At the r2SCAN+rVV10 level, the reaction Zn* + 2 HCl(g) + pyridine(g) → Zn vacancy holding 2 H + ZnCl2(py)(g) (py = pyridine) at a top Zn atom (originally bonded to 3 O) on bare (10-10) face of hexagonal wurtzite ZnO (periodic surface cell, 1.34 nm² in area) (remark: not checked against measurements) shows an energy change of the overall reaction per etched atom of -2.32 eV.
According to HSE06-D3(BJ)//r2SCAN+rVV10, the reaction Hf* + 4 F* + 2 PMe3(g) → Hf vacancy + HfF4(PMe3)2(g) at a top Hf atom (originally bonded to 6 F) on a-HfF4 (periodic surface cell, 1.39 nm² in area) (remark: not checked against measurements; one site of one small amorphous model) has an energy change of the overall reaction per etched atom of 0.99 eV.
At the ωB97M-V//r2SCAN+rVV10 level, the reaction Sc* + 3 F* + 2 pyridine(g) → Sc vacancy + ScF3(py)2(g) (py = pyridine) at a top Sc atom (originally bonded to 5 F) on (100) ScF3 at the fivefold site (periodic surface cell, 1.62 nm² in area) (remark: not checked against measurements; the vacancy's form may be peculiar to r2SCAN+rVV10) shows an energy change of the overall reaction per etched atom of 2.77 eV.
At the r2SCAN+rVV10 level, the reaction In* + 3 F* + 3 HCOOH(g) → In vacancy + In(HCOO)3(g) + 3 HF(g) at a top In atom (originally bonded to 6 F) on InF3(01-12) (1.17 nm² cell) (remark: this method missed its lab check on which materials etch) shows an energy change of the overall reaction per etched atom of 3.55 eV.
According to r2SCAN+rVV10, the reaction In* + 3 F* + 2 Hhfac(g) → In vacancy + InF(hfac)2(g) + 2 HF(g) at a top In atom (originally bonded to 3 O and 3 F) on F-terminated bixbyite In2O3(111) (3.4 F nm⁻²) (periodic surface cell, 1.78 nm² in area) (remark: this method missed its lab check on which materials etch) has an energy change of the overall reaction per etched atom of 5.29 eV.
At the RPBE//r2SCAN+rVV10 level, the reaction Al* + 3 F* + 3 Ga(NMe2)3(g) → Al vacancy + Al(NMe2)3(g) + 3 GaF(NMe2)2(g) at a top Al atom (originally bonded to 5 F) on a-AlF3 (periodic surface cell, 1.39 nm² in area) (remark: r2SCAN+rVV10 missed its lab check on which materials etch; one site of one small amorphous model) shows an energy change of the overall reaction per etched atom of 3.09 eV.
According to rev-vdW-DF2//r2SCAN+rVV10, the etch reaction YF3(s) + H(Me2amd)(g) → YF2(Me2amd)(g) + HF(g) (Me2amd = N,N'-dimethylacetamidinate) of periodic bulk crystal of YF3 (Pnma) (remark: only r2SCAN+rVV10 has a lab check's verdict) has an energy change of the overall reaction per etched atom of 4.13 eV.
At the r2SCAN+rVV10 level, the etch reaction NiCl2(s) + PF3(g) → NiCl2(PF3)(g) of bulk NiCl2 (R-3m) (remark: another spin state is close in energy) shows an energy change of the overall reaction per etched atom of 1.80 eV.